{"compound": "a-InGaZnO4 model prepared by cooling at 3 K/ps", "system": "Ga atom (bonded to 4 O; to 5 O without the defect; 2.27 Å from the defect) at an O vacancy holding one H (charge -1; as H on metal; the missing O was bonded to 2 Ga and 2 Zn; nearest metals Zn at 1.3 Å, Zn at 1.6 Å, Ga at 2.3 Å, In at 2.8 Å and Ga at 3.2 Å)", "method": "LAK on r2SCAN geometries", "remark": "such values missed their lab check; a learned potential made the glass; it may ionize in a larger cell; metals trap two of the electrons, and in HSE06 such forms are almost never as stable as charge +1", "quadrupole coupling C_Q of ⁷¹Ga [MHz]": 19.8}
{"compound": "OCH3-terminated α-cristobalite SiO2(101) (4.9 OCH3/nm²)", "system": "reaction OMe* + BuSH → SBu* + MeOH (BuSH = butanethiol), 1.63 nm² surface unit cell, gas-phase pressure of 10 Pa", "method": "transition-state theory on ωB97M-V//r2SCAN+rVV10", "remark": "r2SCAN+rVV10 missed its lab check on sticking probabilities", "Arrhenius activation energy of the reaction from the adsorbed state (250 °C) [eV]": 2.00, "log10 of the rate constant of the reaction from the adsorbed state in s⁻¹ (250 °C)": -8.1, "log10 of the reverse rate constant in s⁻¹ (250 °C)": -2.9, "log10 of the reaction probability per collision (250 °C)": -21.0}